According to r2SCAN+rVV10//rev-vdW-DF2, an adlayer of NH3 on Ni/Si-terminated NiSi(111) (1.16 nm² cell) (remark: not checked against measurements) has an average adsorption energy per adsorbate at a coverage of 0.9 nm⁻² (negative if bound) of -1.38 eV.
According to RPBE//rev-vdW-DF2, a layer of adsorbed CH₃ on Mo/Si-terminated tetragonal MoSi₂(110) (1.25 nm² cell) (remark: not checked against measurements; the surface itself rearranges) has an average adsorption energy per adsorbate at a coverage of 8.8 nm⁻² (negative if bound) of -1.24 eV, an average adsorption energy per adsorbate at a coverage of 9.6 nm⁻² (negative if bound) of -1.15 eV and an average adsorption energy per adsorbate at a coverage of 10.4 nm⁻² (negative if bound) of -1.01 eV.